According to DFT-PBEsol, Bi2OSeCl2 in P-4m2 has a ΔHf of -0.7 eV per atom.